Al$_4$SeS$_3$ (space group P1), at the lattice parameters of Ga$_4$SeS$_3$ by HSE06+D3(BJ) → computed E$_g$ 1.91 eV
CoC$_4$N$_2$H$_4$Br$_2$ (space group Cmmm) by HISS → computed E$_g$ 2.36 eV
TiMo$_2$Se$_2$Te$_4$ (space group P$\bar{6}$m2) by OFR2 → computed E$_g$ 0.00 eV
In$_2$Ga$_2$AlSb$_5$ (space group C2) by r²SCAN → computed E$_g$ 0.42 eV